compound	case	functional	remark	result
methylated amorphous SiO2 (a model of SiOCH), with 2.8 Si-CH3 and 1.4 OH per nm²	H2 adsorbed on a full inhibitor layer of (dimethylamino)trimethylsilane (bound by SiMe3(NMe2) + H* → SiC3H9* + C2H7N; 0.7 per nm²), 1.45 nm² cell, gas at 10 Pa	transition-state theory on r2SCAN+rVV10	this method missed its lab check on layers' densities and losses; one patch of a glass that a learned potential made; the slab may have a lower form	log10 of the equilibrium fractional coverage by the intact molecule, ignoring reactions (250 °C) -6.7
amorphous Al2O3 with 7.2 OH per nm², carrying the product of O-H* + Ru(EtCp)2 → O-Ru(EtCp)* + EtCpH	H2 adsorbed, 1.11 nm² cell, gas at 10 Pa	transition-state theory on HSE06-D3(BJ)//r2SCAN+rVV10	not checked against measurements; one patch of a glass that a learned potential made; the adsorbed molecule has a nearly broken bond; the slab has a lower form	log10 of the equilibrium fractional coverage by the intact molecule, ignoring reactions (250 °C) -9.6
Ru (0001), bare	methoxo(methyl)bis(methylcyclopentadienyl)hafnium adsorbed on a full inhibitor layer of butanal (bound by butanal → C4H7O* + ½ H2; 3.8 per nm²), less one molecule per cell,, 1.57 nm² cell, gas at 10 Pa	transition-state theory on rev-vdW-DF2//r2SCAN+rVV10	not checked against measurements; with estimated vibrations	log10 of the equilibrium fractional coverage by the intact molecule, ignoring reactions (250 °C) -6.9
amorphous HfO2 with 6.7 OH per nm²	tetrakis(dimethylamido)hafnium adsorbed on a full inhibitor layer of trichloro(propyl)silane (bound by Si(nPr)Cl3 + H* → SiC3H7Cl2* + HCl; 2.5 per nm²), 1.19 nm² cell, gas at 10 Pa	transition-state theory on r2SCAN+rVV10	not checked against measurements; one patch of a glass that a learned potential made; with estimated vibrations	log10 of the equilibrium fractional coverage by the intact molecule, ignoring reactions (250 °C) -7.4
a-Si₃N₄ with 4.3 NH₂/nm² and 4.3 NH/nm²	MoCl5 adsorbed on a full inhibitor layer of methanesulfonic acid (bound by MeSO3H + NH2* → CH3SO3* + NH3; 3.4 per nm²), less one molecule per cell,, 1.16 nm² cell, gas at 10 Pa	transition-state theory on HSE06-D3(BJ)//r2SCAN+rVV10	not checked against measurements; one patch of a glass that a learned potential made; the slab has a lower form; with estimated vibrations	log10 of the equilibrium fractional coverage by the intact molecule, ignoring reactions (400 °C) -5.9
W (110), bare	Mo(CO)6 adsorbed on a full inhibitor layer of hexafluoroacetylacetone (enol) (bound by Hhfac → C5HO2F6* + ½ H2; 2.0 per nm²), 1.48 nm² cell, gas at 10 Pa	transition-state theory on optB88-vdW//r2SCAN+rVV10	not checked against measurements; with estimated vibrations	log10 of the equilibrium fractional coverage by the intact molecule, ignoring reactions (250 °C) -7.4
bare Mo(110)	bis(cyclopentadienyl)dihydridomolybdenum adsorbed, 1.12 nm² cell, gas at 10 Pa	transition-state theory on optB88-vdW//r2SCAN+rVV10	not checked against measurements; the adsorbed molecule has a nearly broken bond	log10 of the equilibrium fractional coverage by the intact molecule, ignoring reactions (250 °C) 0.0
bare Cu(110)	H2 adsorbed, 1.08 nm² cell, gas at 10 Pa	transition-state theory on rev-vdW-DF2//r2SCAN+rVV10	this method missed its lab check on desorption	log10 of the equilibrium fractional coverage by the intact molecule, ignoring reactions (250 °C) -9.8
a-TiO₂ slab with 4.1 surface OH per nm²	tricarbonyl(trimethylenemethane)ruthenium adsorbed on a full inhibitor layer of 3-hexyne (bound by hexyne + H* → C6H11*; 2.7 per nm²), less one molecule per cell,, 1.46 nm² cell, gas at 10 Pa	transition-state theory on HSE06-D3(BJ)//r2SCAN+rVV10	not checked against measurements; one patch of a glass that a learned potential made; with estimated vibrations	log10 of the equilibrium fractional coverage by the intact molecule, ignoring reactions (250 °C) -7.3
bare TiN(100)	pivalic acid adsorbed, 1.16 nm² cell, gas at 10 Pa	transition-state theory on optB88-vdW//r2SCAN+rVV10	not checked against measurements	log10 of the equilibrium fractional coverage by the intact molecule, ignoring reactions (250 °C) -1.7